Computed values

## aqueous-phase [Hg(C5H7O2)(H2O)2]+, T-shaped, singlet, ligand bound by 1 C; ligand, in any protonation state: acetylacetonate
B3LYP-D4/C-PCM with 12 explicit outer waters results
mean length of the bonds between Hg and ligand C: 2.125 Å
mean mercury–oxygen distance for inner-sphere water ligands: 2.406 Å
no. of H-bonds donated to outer H₂O: 3
number of hydrogen bonds accepted from outer-sphere water molecules: 4